Simulation summary

| Crystal | Space group | Case | Theory | Average nearest-neighbor distance [Å] | z_max − z_min of the slab's atomic positions [Å] | Shortest interatomic contact [Å] |
|---|---|---|---|---|---|---|
| Zr5TiZn4 | P4/mmm | (110) surface, 6.9 Å film | r²SCAN | 2.817 | 4.815 | 2.750 |